Calculated properties

We ran DFT-r2SCAN on 4H-SiC(0001) contacted by YAg and found that its γ<sub>int</sub> is 1.62 J/m^2.
We ran r2SCAN+rVV10 with HSE06 band edges on cubic GaSb(100) on top of NaCl-type LiI(100) and found that its valence band lineup (GaSb measured from LiI) is 2.29 eV and its conduction band lineup (GaSb measured from LiI) is -2.06 eV.
When tetragonal ZnGa<sub>2</sub>Se<sub>4</sub>(100) with a TiAl3-type NbGa<sub>3</sub>(001) overlayer is calculated with r2SCAN+rVV10, the shortest interatomic distance across the interface is 2.64 Å and the interface dipole is -1.42 eV.
When Ag(111) on SiO2(0001) (quartz structure) is calculated with r2SCAN+rVV10 with HSE06 band edges, the n-type Schottky barrier height is 2.24 eV. Experimentally, Ag on SiO2 (amorphous) has a Schottky barrier for electrons of 4.2 eV (film).